{"formula": "ordered Sn0.5Ge0.5S0.5Se0.5", "case": "2D form, in-plane strain: +2%, biaxial", "xc": "PW91", "remark": "doubtful", "conduction band minimum below the vacuum level [eV]": 3.94}
{"formula": "HfWO4", "sg": "P4/mmm", "xc": "revTPSS", "theoretical energy band gap [eV]": 0.00}